Crystal  Symmetry  Functional  Mean Bader atomic volume of neptunium [Å^3]  Mean Bader atomic volume of iodine [Å^3]  Mean Bader atomic volume of bromine [Å^3]
BrI8Np2  P1  r2SCAN+rVV10  21.3  46.4  33.1